Simulation summary

La3Au3Bi4 in No. 220, electrons as charge carriers
functional: r2SCAN+SOC
remark: The undoped crystal's own electrons and holes change the coefficient by 10 μV/K or more up to 10¹⁹ per cm³ at 600 K and up to 10²⁰ at 900 K, and the second set's often at heavier doping and lower temperature too. Those values hang on the gap, and on giving electrons and holes the same relaxation time. r2SCAN usually makes a gap too narrow. HSE06 gives these bands a gap of 0.49 eV
max. power factor/τ (Seebeck magnitude ≥ 100 μV/K, T = 300 K): 12 ×10¹⁰ W/(m K² s)

Ag(NO3)2 in No. 15
functional: r2SCAN+rVV10
net magnetization: 0.00 μB/atom

MgGaAlSe4 in No. 82
functional: r2SCAN and r2SCAN+rVV10
low-frequency dielectric constant: 8.0

LaScO3 in No. 167
functional: r2SCAN
remark: has imaginary modes; without LO-TO splitting
highest optical phonon frequency at Γ: 697 1/cm

ordered Mg0.5Zn0.5O in No. 33, holes
functional: HSE06+SOC
thermopower S with 1e+18 carriers/cm³ at 300 K: 677 uV/K
thermopower S with 1e+19 carriers/cm³ at 300 K: 480 uV/K
thermopower S with 1e+20 carriers/cm³ at 300 K: 295 uV/K
thermopower S with 1e+21 carriers/cm³ at 300 K: 148 uV/K

Li4SrP2 in R-3m, holes
functional: HSE06+SOC
thermopower S with 1e+18 carriers/cm³ at 900 K: 660 uV/K
thermopower S with 1e+19 carriers/cm³ at 900 K: 462 uV/K
thermopower S with 1e+20 carriers/cm³ at 900 K: 268 uV/K
thermopower S with 1e+21 carriers/cm³ at 900 K: 106 uV/K

LuAl3C3 in No. 194
functional: r2SCAN
remark: has imaginary modes
most negative phonon frequency: -89 1/cm
maximum phonon frequency: 847 1/cm

LiIn(IO3)4 in No. 2, electrons as charge carriers
functional: HSE06+SOC
thermopower S with 1e+18 carriers/cm³ at 300 K: -572 uV/K
thermopower S with 1e+19 carriers/cm³ at 300 K: -374 uV/K
thermopower S with 1e+20 carriers/cm³ at 300 K: -186 uV/K
thermopower S with 1e+21 carriers/cm³ at 300 K: -50 uV/K